Crystal, Space group, Case, Functional, Remark, Defect formation energy [eV]
MgYGaS4, Imma, "neutral S vacancy (next to 1 Ga, 1 Mg and 2 Y), 28-atom cell, from the pure elements", DFT-LDA, doubtful: it includes the strain energy of another functional's geometry, 3.22
AuNi₄La₂Sb₃, P4̄m2, "neutral Va_Ni (site 1 of 3), 30-atom cell, chemical potentials of the pure elements", GGA-PBEsol, -, 0.41
Ga₆P₅Sb, P3m1, "neutral Ga_P (site 1 of 5), 48-atom cell, chemical potentials of the pure elements", WC, doubtful: it includes the strain energy of another functional's geometry, 1.39
SnGe₃, R3̄m, "neutral Ge_Sn, 32-atom cell, Ge-rich growth conditions", r²SCAN+SOC, -, 0.15
Mo₃S₅Te, -, "neutral Va_Mo (next to 5 S and 1 Te) in a sheet, 27-atom cell, chemical potentials of the pure elements", SevenNet-l3i5 (machine-learned potential), -, 4.37
NiPt₃, P6̄m2, "neutral Va_Ni, 36-atom cell, Pt-rich growth conditions", r²SCAN+rVV10, doubtful: it includes the strain energy of another functional's geometry, 1.02
Sn₂In₃CoCa₃, P6̄2m, "neutral Sn_Ca, 27-atom cell, chemical potentials of the pure elements", vdW-DF2, doubtful: it includes the strain energy of another functional's geometry, 1.70
AuSnSb, P3m1, "neutral Sb vacancy, 27-atom cell, from the pure elements", HSE, doubtful: it includes the strain energy of another functional's geometry, 0.73
Pt₃Cs₂Te₄, Fmmm, "neutral Oᵢ, 36-atom cell, chemical potentials of the pure elements", MACE-MPA-0 (machine-learned potential), -, -0.98
FrCdCl3, Pm-3m, "neutral Cd interstitial, 40-atom cell, from the pure elements", r²SCAN+D3(BJ), doubtful, 3.60
Al₃Rh₂Ru, P4/mmm, "neutral Ru_Al (14-fold site), 24-atom cell, chemical potentials of the pure elements", r²SCAN, -, 3.25
MnO2, Fd-3m, "neutral O vacancy, 24-atom cell, O-rich", r²SCAN, not the ground state, 4.00
Tl₂ScYTe₄, P2/m, "neutral Va_Te (next to 1 Sc, 3 Tl and 2 Y), 32-atom cell, chemical potentials of the pure elements", r²SCAN, -, 3.55
Nb6RuAu, Pm-3, "neutral Ru vacancy, 32-atom cell, from the pure elements", BEEF-vdW, doubtful: it includes the strain energy of another functional's geometry, 4.34
TaAu₃Se₄, P4̄3m, "neutral Va_Au, 32-atom cell, chemical potentials of the pure elements", HSE, doubtful: it includes the strain energy of another functional's geometry, 0.52
HfSrO₃, R3̄c, "neutral Va_Hf, 30-atom cell, chemical potentials of the pure elements", r²SCAN, doubtful: the cell's symmetry or starting geometry may have kept it from a lower structure, 18.17
Ti₂HfN₃, P4/nmm, "neutral Ti_Hf, 48-atom cell, chemical potentials of the pure elements", r²SCAN, doubtful, -0.23
Zn₄AgPd₅, P4/mmm, "neutral Va_Zn (site 2 of 2), 40-atom cell, chemical potentials of the pure elements", vdW-DF2, doubtful: it includes the strain energy of another functional's geometry, 0.31
SnGe₆, R3̄m, "neutral Va_Ge (site 1 of 6), 42-atom cell, Ge-rich growth conditions", HSE, doubtful: it includes the strain energy of another functional's geometry, 1.59
Cu₂TiZrSi₄, P4mm, "neutral Va_Ti, 32-atom cell, chemical potentials of the pure elements", PET-OMAD-S (machine-learned potential), -, 3.38
GaInSTe, Pm, "neutral Va_In (next to 1 In and 3 Te), 32-atom cell, chemical potentials of the pure elements", PBEsol+D3(BJ), doubtful: it includes the strain energy of another functional's geometry, 2.47
InB₅P₃As₃, Cm, "neutral Va_As (next to 4 B), 36-atom cell, chemical potentials of the pure elements", TPSS, doubtful: it includes the strain energy of another functional's geometry, 3.69
Ti₅Te₄, I4/m, "neutral Va_Ti (12-fold site), 27-atom cell, Ti-rich growth conditions", GGA-PBEsol, -, 2.05
Mg2ZrRh, P4mm, "neutral Mg vacancy (12-fold site), 32-atom cell, from the pure elements", MS0, doubtful: it includes the strain energy of another functional's geometry, 1.40
Co₅Ru₄NbTa₂, Pm, "neutral Va_Co (next to 4 Co, 2 Nb, 4 Ru and 2 Ta), 24-atom cell, chemical potentials of the pure elements", rVV10, doubtful: it includes the strain energy of another functional's geometry, 1.78
La₆NSe₃S₂, C2/m, "neutral Sᵢ, 36-atom cell, chemical potentials of the pure elements", GGA-PBEsol, -, -2.06
ZrLaGe, P4/nmm, "neutral Laᵢ, 24-atom cell, chemical potentials of the pure elements", MACE-MPA-0 (machine-learned potential), -, 2.10
Au₄GeBi₂, P2₁/m, "neutral Geᵢ, 28-atom cell, chemical potentials of the pure elements", r²SCAN, doubtful: it includes the strain energy of another functional's geometry, 1.06
Zn₂CdMgO₄, P2/m, "neutral Va_Mg, 32-atom cell, chemical potentials of the pure elements", r²SCAN, -, 6.68
SnPt₆Co, P4/mmm, "neutral Co_Sn, 32-atom cell, chemical potentials of the pure elements", r²SCAN, -, 1.15
Ga₄Au₆Sr, P6̄m2, "neutral Va_Ga (8-fold site), 33-atom cell, chemical potentials of the pure elements", HSE, doubtful: it includes the strain energy of another functional's geometry, 1.18
CuAu₄, I4/mmm, "neutral Au_Cu, 25-atom cell, Au-rich growth conditions", HSE, doubtful: it includes the strain energy of another functional's geometry, 0.18